Q: What does r2SCAN give for Hf3Ti4As4 in Immm?
A: The lightness (L*) is 77, the CIELAB a* (+ red, − green) is -1, the yellowness (b*) is 3 and the C* value in CIELAB color space is 3.

Q: What does r2SCAN give for Mg4Pt5Ti in P4/mmm?
A: The reflectivity at 450 nm is 54 %, the reflectivity at 550 nm is 61 %, the reflectivity at 633 nm is 65 % and the reflectivity at 650 nm is 66 %.